DFT results

According to r²SCAN, trigonal calcium tantalum nitride (Ca3Ta2N4) (No. 164) has a spectral width of the hyperbolic region of 0.94 eV, a chroma C* of 10, a L* of 69, a CIELAB red–green component of 1, a b* of 10 and a minimum plasma energy over polarizations of 1.29 eV. According to r²SCAN, orthorhombic Rb-Ag-Au compound Rb3AgAu3 (No. 63) has a spectral width of the hyperbolic region of 0.00 eV, a chroma C* of 5, a L* of 69, a CIELAB red–green component of -4, a b* of -3 and a minimum plasma energy over polarizations of 1.99 eV. According to r²SCAN, trigonal Hf11C8Cl6 (No. 156) has a spectral width of the hyperbolic region of 0.00 eV, a chroma C* of 14, a L* of 52, a CIELAB red–green component of 9, a b* of -11 and a minimum plasma energy over polarizations of 0.07 eV. At the r²SCAN+rVV10 level, tetragonal Te5Se (No. 139) shows a spectral width of the hyperbolic region of 0.00 eV, a chroma C* of 0.0, a L* of 99, a CIELAB red–green component of 0.00, a b* of 0.0 and a minimum plasma energy over polarizations of 8.48 eV.